pristine Ti(0001), surface Ti atom (bonded to 9 Ti, and to O, F and C of the adsorbate; level with the adsorbate-free surface's top heavy atom) beside reacted hexafluoroacetylacetone (enol) (split into C5HF4O2 (on Ti), 2 × F (on Ti) and H (on Ti)), at a coverage of 0.84/nm² / r2SCAN+rVV10 (remark: other products may be lower) / shortest bond length Ti-Ti: 2.78 Å / longest bond length Ti-Ti: 3.04 Å / bond length Ti-O (to the adsorbate): 2.05 Å / bond length Ti-F (to the adsorbate): 2.16 Å / bond length Ti-C (to the adsorbate): 2.60 Å